DFT results

[r²SCAN] Y8P3S4 (C2/m), neutral P vacancy (site 1 of 2), 30-atom cell: average nearest-neighbor outward relaxation at the defect site = 0.039 angstrom, maximum atomic displacement in the host lattice = 0.055 angstrom
[r2SCAN+rVV10] PbCdSn2Se4 (Pm), neutral Sn vacancy (site 2 of 2), 32-atom cell: average nearest-neighbor outward relaxation at the defect site = 0.106 angstrom, maximum atomic displacement in the host lattice = 0.401 angstrom
[r²SCAN] ordered Hg0.375Zn0.625S (Pm, monoclinic), neutral V_Hg defect (site 1 of 3), supercell of 32 atoms: average nearest-neighbor outward relaxation at the defect site = -0.139 angstrom, maximum atomic displacement in the host lattice = 0.328 angstrom
[PBEsol] FeNi6Zn (P4/mmm, tetragonal), neutral V_Ni defect (next to 2 Fe, 8 Ni and 2 Zn), supercell of 32 atoms: average nearest-neighbor outward relaxation at the defect site = -0.023 angstrom, maximum atomic displacement in the host lattice = 0.072 angstrom
[r²SCAN] LaPd6Te2 (Cm, monoclinic), neutral V_Pd defect (next to 4 La and 8 Pd), supercell of 36 atoms: average nearest-neighbor outward relaxation at the defect site = -0.008 angstrom, maximum atomic displacement in the host lattice = 0.090 angstrom
[r²SCAN] MgSnIn4Se8 (R3m), neutral In vacancy (4-fold site), 28-atom cell: average nearest-neighbor outward relaxation at the defect site = 0.004 angstrom, maximum atomic displacement in the host lattice = 0.305 angstrom
[PBEsol] CsNaHgF6 (P312), neutral F vacancy, 27-atom cell: average nearest-neighbor outward relaxation at the defect site = 0.383 angstrom, maximum atomic displacement in the host lattice = 1.075 angstrom
[r²SCAN] LaGaSe2 (C2, monoclinic), neutral V_La defect, supercell of 32 atoms: average nearest-neighbor outward relaxation at the defect site = 0.067 angstrom, maximum atomic displacement in the host lattice = 1.866 angstrom